{"compound": "RuCp2 adsorbed on AlN(10-10), with one OH on each top Al and one H on each top N", "system": "1.08 intact molecules per nm²", "method": "r2SCAN+rVV10", "remark": "the surface is metastable, as it has a lower form", "distortion energy of the surface on adsorption [eV]": 0.05, "energy cost of distorting the adsorbate from its free geometry to its adsorbed geometry [eV]": 0.01, "interaction energy between the distorted adsorbate and distorted surface [eV]": -0.65, "nonlocal dispersion contribution to the adsorption energy [eV]": -0.44}
{"compound": "Cl₂ adsorbed on α-cristobalite SiO₂(101) with 4.9 F per nm²", "system": "0.61 intact molecules per nm²", "method": "r2SCAN+rVV10", "distortion energy of the surface on adsorption [eV]": 0.01, "energy cost of distorting the adsorbate from its free geometry to its adsorbed geometry [eV]": 0.00, "interaction energy between the distorted adsorbate and distorted surface [eV]": -0.29, "nonlocal dispersion contribution to the adsorption energy [eV]": -0.16, "ΔZPVE upon adsorption [eV]": 0.01, "highest harmonic vibrational frequency of the adsorbate [1/cm]": 550}
{"compound": "Zr(NMe2)4 adsorbed on Si(111), with one Cl on each top Si atom", "system": "0.87 intact molecules per nm²", "method": "r2SCAN+rVV10", "remark": "the gap nearly closes, so it's sensitive to the cell and method", "distortion energy of the surface on adsorption [eV]": 0.01, "energy cost of distorting the adsorbate from its free geometry to its adsorbed geometry [eV]": 0.08, "interaction energy between the distorted adsorbate and distorted surface [eV]": -0.69, "nonlocal dispersion contribution to the adsorption energy [eV]": -0.52}
{"compound": "pyridine molecule adsorbed on bare Ni(100)", "system": "1.04 intact molecules per nm²", "method": "r2SCAN+rVV10", "distortion energy of the surface on adsorption [eV]": 0.22, "energy cost of distorting the adsorbate from its free geometry to its adsorbed geometry [eV]": 0.83, "interaction energy between the distorted adsorbate and distorted surface [eV]": -3.73, "nonlocal dispersion contribution to the adsorption energy [eV]": -0.61}
{"compound": "HNMe2 adsorbed on hydroxylated monoclinic ZrO2(-111), with 2.3 terminal OH, 2.3 bridging OH and 2.3 H2O per nm²", "system": "0.75 intact molecules per nm²", "method": "r2SCAN+rVV10", "distortion energy of the surface on adsorption [eV]": 0.24, "energy cost of distorting the adsorbate from its free geometry to its adsorbed geometry [eV]": 0.04, "interaction energy between the distorted adsorbate and distorted surface [eV]": -1.55, "nonlocal dispersion contribution to the adsorption energy [eV]": -0.33}
{"compound": "acetylacetone (enol) adsorbed on Ge(111), with one Cl on each top Ge atom", "system": "0.80 intact molecules per nm²", "method": "r2SCAN+rVV10", "distortion energy of the surface on adsorption [eV]": 0.00, "energy cost of distorting the adsorbate from its free geometry to its adsorbed geometry [eV]": 0.00, "interaction energy between the distorted adsorbate and distorted surface [eV]": -0.39, "nonlocal dispersion contribution to the adsorption energy [eV]": -0.26}
{"compound": "PH3 adsorbed on bare Re(0001)", "system": "coverage 0.95 per nm², intact", "method": "r2SCAN+rVV10", "remark": "at best metastable, as a reacted form is lower in r2SCAN+rVV10", "distortion energy of the surface on adsorption [eV]": 0.09, "energy cost of distorting the adsorbate from its free geometry to its adsorbed geometry [eV]": 0.03, "interaction energy between the distorted adsorbate and distorted surface [eV]": -1.81, "nonlocal dispersion contribution to the adsorption energy [eV]": -0.25, "ΔZPVE upon adsorption [eV]": 0.09, "highest harmonic vibrational frequency of the adsorbate [1/cm]": 2387}
{"compound": "HfCp(NMe2)3 adsorbed on hydroxylated β-Ga2O3(010), with 5.8 terminal OH and 5.8 bridging OH per nm²", "system": "0.73 intact molecules per nm²", "method": "r2SCAN+rVV10", "remark": "at best metastable, as a reacted form is lower in r2SCAN+rVV10", "distortion energy of the surface on adsorption [eV]": 0.14, "energy cost of distorting the adsorbate from its free geometry to its adsorbed geometry [eV]": 0.12, "interaction energy between the distorted adsorbate and distorted surface [eV]": -1.52, "nonlocal dispersion contribution to the adsorption energy [eV]": -0.70}
{"compound": "Ti(OiPr)4 adsorbed on chlorinated monoclinic HfO2(-111), with 2.3 terminal Cl and 6.9 bridging Cl per nm²", "system": "0.57 intact molecules per nm²", "method": "r2SCAN+rVV10", "distortion energy of the surface on adsorption [eV]": 0.02, "energy cost of distorting the adsorbate from its free geometry to its adsorbed geometry [eV]": 0.06, "interaction energy between the distorted adsorbate and distorted surface [eV]": -1.05, "nonlocal dispersion contribution to the adsorption energy [eV]": -0.75}
{"compound": "CO adsorbed on GaAs(110) carrying a single OH on every top-layer Ga and a single H on every top-layer As", "system": "0.74 intact molecules per nm²", "method": "r2SCAN+rVV10", "remark": "the surface is metastable, as it has a lower form; at best metastable, as a reacted form is lower in r2SCAN+rVV10", "distortion energy of the surface on adsorption [eV]": 0.01, "energy cost of distorting the adsorbate from its free geometry to its adsorbed geometry [eV]": 0.00, "interaction energy between the distorted adsorbate and distorted surface [eV]": -0.20, "nonlocal dispersion contribution to the adsorption energy [eV]": -0.07, "ΔZPVE upon adsorption [eV]": 0.02, "highest harmonic vibrational frequency of the adsorbate [1/cm]": 2204}
{"compound": "O₃/fluorinated hexagonal La₂O₃(0001), 15.0 nm⁻² F", "system": "0.83 intact molecules per nm²", "method": "r2SCAN+rVV10", "remark": "one of several forms of this termination; the surface is metastable, as it has a lower form; a bond of the surface opens", "distortion energy of the surface on adsorption [eV]": 2.11, "energy cost of distorting the adsorbate from its free geometry to its adsorbed geometry [eV]": 0.62, "interaction energy between the distorted adsorbate and distorted surface [eV]": -3.45, "nonlocal dispersion contribution to the adsorption energy [eV]": -0.19, "ΔZPVE upon adsorption [eV]": 0.03, "highest harmonic vibrational frequency of the adsorbate [1/cm]": 1193}
{"compound": "MgCp2 adsorbed on bare GaN(10-10)", "system": "1.01 intact molecules per nm²", "method": "r2SCAN+rVV10", "remark": "partly dissociated, with a bond stretched by over 18%", "distortion energy of the surface on adsorption [eV]": 1.08, "energy cost of distorting the adsorbate from its free geometry to its adsorbed geometry [eV]": 3.00, "interaction energy between the distorted adsorbate and distorted surface [eV]": -7.09, "nonlocal dispersion contribution to the adsorption energy [eV]": -0.79}
{"compound": "InMe3 adsorbed on bare 4H-SiC(11-20)", "system": "coverage 0.93 per nm², intact", "method": "r2SCAN+rVV10", "remark": "partly dissociated, with a bond stretched by over 18%; at best metastable, as a reacted form is lower in r2SCAN+rVV10", "distortion energy of the surface on adsorption [eV]": 1.52, "energy cost of distorting the adsorbate from its free geometry to its adsorbed geometry [eV]": 6.03, "interaction energy between the distorted adsorbate and distorted surface [eV]": -10.63, "nonlocal dispersion contribution to the adsorption energy [eV]": -0.50}
{"compound": "i-PrOH on clean Cu(100)", "system": "0.99 intact molecules per nm²", "method": "r2SCAN+rVV10", "distortion energy of the surface on adsorption [eV]": 0.04, "energy cost of distorting the adsorbate from its free geometry to its adsorbed geometry [eV]": 0.05, "interaction energy between the distorted adsorbate and distorted surface [eV]": -0.89, "nonlocal dispersion contribution to the adsorption energy [eV]": -0.32}
{"compound": "SiH(NMe2)3 adsorbed on bare In0.5Ga0.5As(110)", "system": "0.69 intact molecules per nm²", "method": "r2SCAN+rVV10", "remark": "the alloy is an ordered stand-in", "distortion energy of the surface on adsorption [eV]": 0.19, "energy cost of distorting the adsorbate from its free geometry to its adsorbed geometry [eV]": 0.24, "interaction energy between the distorted adsorbate and distorted surface [eV]": -1.50, "nonlocal dispersion contribution to the adsorption energy [eV]": -0.54}
{"compound": "atomic N adsorbate on a bare monoclinic WO₃(001) slab", "system": "areal density of adsorbates: 0.92 nm⁻²", "method": "r2SCAN+rVV10", "remark": "at best metastable, as a reacted form is lower in r2SCAN+rVV10", "distortion energy of the surface on adsorption [eV]": 2.28, "interaction energy between the distorted adsorbate and distorted surface [eV]": -4.07, "nonlocal dispersion contribution to the adsorption energy [eV]": -0.13, "ΔZPVE upon adsorption [eV]": 0.10, "highest harmonic vibrational frequency of the adsorbate [1/cm]": 1220}
{"compound": "CF₃ on hydroxylated anatase TiO₂(001) with 4.7 terminal OH per nm²", "system": "0.78 intact molecules per nm²", "method": "r2SCAN+rVV10", "remark": "a self-trapped state could be lower; the gap nearly closes, so it's sensitive to the cell and method; the real surface's reconstruction is left out; at best metastable, as a reacted form is lower in r2SCAN+rVV10; a bond of the surface opens", "distortion energy of the surface on adsorption [eV]": 2.39, "energy cost of distorting the adsorbate from its free geometry to its adsorbed geometry [eV]": 0.24, "interaction energy between the distorted adsorbate and distorted surface [eV]": -4.70, "nonlocal dispersion contribution to the adsorption energy [eV]": -0.16, "ΔZPVE upon adsorption [eV]": 0.08, "highest harmonic vibrational frequency of the adsorbate [1/cm]": 1291}
{"compound": "1,3-C4F6 on bare aluminum(111)", "system": "0.91 intact molecules per nm²", "method": "r2SCAN+rVV10", "remark": "at best metastable, as a reacted form is lower in r2SCAN+rVV10", "distortion energy of the surface on adsorption [eV]": 0.15, "energy cost of distorting the adsorbate from its free geometry to its adsorbed geometry [eV]": 3.44, "interaction energy between the distorted adsorbate and distorted surface [eV]": -4.71, "nonlocal dispersion contribution to the adsorption energy [eV]": -0.38}
{"compound": "RuCp2 adsorbed on chlorinated α-Al2O3(0001), with 5.1 terminal Cl and 5.1 bridging OH per nm²", "system": "coverage 0.73 per nm², intact", "method": "r2SCAN+rVV10", "distortion energy of the surface on adsorption [eV]": 0.00, "energy cost of distorting the adsorbate from its free geometry to its adsorbed geometry [eV]": 0.00, "interaction energy between the distorted adsorbate and distorted surface [eV]": -0.33, "nonlocal dispersion contribution to the adsorption energy [eV]": -0.28}
{"compound": "adsorbed SiF₄ on hydroxylated bixbyite-type In₂O₃(111), 3.4 bridging OH/nm²", "system": "0.56 intact molecules per nm²", "method": "r2SCAN+rVV10", "distortion energy of the surface on adsorption [eV]": 0.73, "energy cost of distorting the adsorbate from its free geometry to its adsorbed geometry [eV]": 3.44, "interaction energy between the distorted adsorbate and distorted surface [eV]": -5.86, "nonlocal dispersion contribution to the adsorption energy [eV]": -0.30, "ΔZPVE upon adsorption [eV]": 0.02, "highest harmonic vibrational frequency of the adsorbate [1/cm]": 943}
{"compound": "SiMe3(NMe2) adsorbed on Pt(111), with a quarter layer of O in fcc hollows (2×2)", "system": "0.94 intact molecules per nm²", "method": "r2SCAN+rVV10", "distortion energy of the surface on adsorption [eV]": 0.03, "energy cost of distorting the adsorbate from its free geometry to its adsorbed geometry [eV]": 0.38, "interaction energy between the distorted adsorbate and distorted surface [eV]": -1.65, "nonlocal dispersion contribution to the adsorption energy [eV]": -0.64}
{"compound": "OH on clean IrO₂(110)", "system": "0.83 intact molecules per nm²", "method": "r2SCAN+rVV10", "remark": "the program warned about an electronic state; the thin slab distorts", "distortion energy of the surface on adsorption [eV]": 0.22, "energy cost of distorting the adsorbate from its free geometry to its adsorbed geometry [eV]": 0.00, "interaction energy between the distorted adsorbate and distorted surface [eV]": -3.69, "nonlocal dispersion contribution to the adsorption energy [eV]": -0.13, "ΔZPVE upon adsorption [eV]": 0.14, "highest harmonic vibrational frequency of the adsorbate [1/cm]": 3645}
{"compound": "AsH₃ on clean Si₀.₅Ge₀.₅(100)-p(2×2) with buckled dimers", "system": "0.82 intact molecules per nm²", "method": "r2SCAN+rVV10", "remark": "one random arrangement of the alloy; at best metastable, as a reacted form is lower in r2SCAN+rVV10", "distortion energy of the surface on adsorption [eV]": 0.17, "energy cost of distorting the adsorbate from its free geometry to its adsorbed geometry [eV]": 0.17, "interaction energy between the distorted adsorbate and distorted surface [eV]": -1.32, "nonlocal dispersion contribution to the adsorption energy [eV]": -0.18, "ΔZPVE upon adsorption [eV]": 0.06, "highest harmonic vibrational frequency of the adsorbate [1/cm]": 2267}
{"compound": "O₂ on clean NiO(100)", "system": "0.73 intact molecules per nm²", "method": "r2SCAN+rVV10", "remark": "no Hubbard U", "distortion energy of the surface on adsorption [eV]": 0.03, "energy cost of distorting the adsorbate from its free geometry to its adsorbed geometry [eV]": 0.03, "interaction energy between the distorted adsorbate and distorted surface [eV]": -0.57, "nonlocal dispersion contribution to the adsorption energy [eV]": -0.14, "ΔZPVE upon adsorption [eV]": 0.04, "highest harmonic vibrational frequency of the adsorbate [1/cm]": 1404}
{"compound": "SiH2(NEt2)2 adsorbed on bare β-Si3N4(0001)", "system": "0.67 intact molecules per nm²", "method": "r2SCAN+rVV10", "remark": "partly dissociated, with a bond stretched by over 18%; the surface is metastable, as it has a lower form; at best metastable, as a reacted form is lower in r2SCAN+rVV10", "distortion energy of the surface on adsorption [eV]": 1.81, "energy cost of distorting the adsorbate from its free geometry to its adsorbed geometry [eV]": 5.14, "interaction energy between the distorted adsorbate and distorted surface [eV]": -11.63, "nonlocal dispersion contribution to the adsorption energy [eV]": -0.84}
{"compound": "NF₃ on a (2×1)-O overlayer at threefold hollows on W(110), θ_O = 1/2 ML", "system": "0.88 intact molecules per nm²", "method": "r2SCAN+rVV10", "remark": "at best metastable, as a reacted form is lower in r2SCAN+rVV10", "distortion energy of the surface on adsorption [eV]": 0.03, "energy cost of distorting the adsorbate from its free geometry to its adsorbed geometry [eV]": 0.01, "interaction energy between the distorted adsorbate and distorted surface [eV]": -0.33, "nonlocal dispersion contribution to the adsorption energy [eV]": -0.24, "ΔZPVE upon adsorption [eV]": 0.02, "highest harmonic vibrational frequency of the adsorbate [1/cm]": 1016}
{"compound": "PH₃ on clean GaSb(110)", "system": "0.63 intact molecules per nm²", "method": "r2SCAN+rVV10", "distortion energy of the surface on adsorption [eV]": 0.09, "energy cost of distorting the adsorbate from its free geometry to its adsorbed geometry [eV]": 0.10, "interaction energy between the distorted adsorbate and distorted surface [eV]": -0.99, "nonlocal dispersion contribution to the adsorption energy [eV]": -0.17, "ΔZPVE upon adsorption [eV]": 0.07, "highest harmonic vibrational frequency of the adsorbate [1/cm]": 2449}
{"compound": "SiMe2(NMe2)2 adsorbed on hydroxylated wurtzite ZnO(0001), with 5.6 bridging OH per nm²", "system": "0.92 intact molecules per nm²", "method": "r2SCAN+rVV10", "remark": "the slab has an unscreened polarization field; a bond of the surface opens", "distortion energy of the surface on adsorption [eV]": 1.65, "energy cost of distorting the adsorbate from its free geometry to its adsorbed geometry [eV]": 2.43, "interaction energy between the distorted adsorbate and distorted surface [eV]": -5.52, "nonlocal dispersion contribution to the adsorption energy [eV]": -0.83}
{"compound": "tricarbonyl(1,3-cyclohexadiene)ruthenium adsorbed on Mo(110), with half a layer of O in threefold hollows (2×1)", "system": "0.89 intact molecules per nm²", "method": "r2SCAN+rVV10", "remark": "a bond of the surface opens", "distortion energy of the surface on adsorption [eV]": 0.82, "energy cost of distorting the adsorbate from its free geometry to its adsorbed geometry [eV]": 3.82, "interaction energy between the distorted adsorbate and distorted surface [eV]": -6.95}
{"compound": "SiH3(NMe2) adsorbed on bare tetragonal SrTiO3(001), SrO-ended", "system": "coverage 0.83 per nm², intact", "method": "r2SCAN+rVV10", "remark": "the real surface's reconstruction is left out", "distortion energy of the surface on adsorption [eV]": 0.49, "energy cost of distorting the adsorbate from its free geometry to its adsorbed geometry [eV]": 2.49, "interaction energy between the distorted adsorbate and distorted surface [eV]": -5.10, "nonlocal dispersion contribution to the adsorption energy [eV]": -0.35}
{"compound": "dicobalt hexacarbonyl tert-butylacetylene adsorbed on hydroxylated rutile SnO2(110), with 4.7 terminal OH and 4.7 bridging OH per nm²", "system": "0.78 intact molecules per nm²", "method": "r2SCAN+rVV10", "distortion energy of the surface on adsorption [eV]": 0.02, "energy cost of distorting the adsorbate from its free geometry to its adsorbed geometry [eV]": 0.01, "interaction energy between the distorted adsorbate and distorted surface [eV]": -0.94, "nonlocal dispersion contribution to the adsorption energy [eV]": -0.69}
{"compound": "W(NtBu)2(NMe2)2 adsorbed on fluorinated bixbyite Y2O3(111), with 3.1 bridging F per nm²", "system": "coverage 0.52 per nm², intact", "method": "r2SCAN+rVV10", "distortion energy of the surface on adsorption [eV]": 0.68, "energy cost of distorting the adsorbate from its free geometry to its adsorbed geometry [eV]": 1.91, "interaction energy between the distorted adsorbate and distorted surface [eV]": -4.88, "nonlocal dispersion contribution to the adsorption energy [eV]": -1.12}